First-principles data

2H-SiC (P63mc), (11-20) surface, 6.2 Å film, hydrogen-capped; BLYP+D3 (remark: doubtful: it includes the strain energy of another functional's geometry); surface energy referenced to the bulk and molecular H2: -0.026 J/m^2
hexagonal-diamond germanium(0001) surface, 6.7 Å film, hydrogen-capped; PET-OMAD-S (machine-learned potential); surface energy referenced to the bulk and molecular H2: 0.265 J/m^2
ordered Si0.5Ge0.5(10-10) surface (P6_3mc), 10.2 Å film, hydrogen-capped; DFT-PBEsol; surface energy referenced to the bulk and molecular H2: 0.239 J/m^2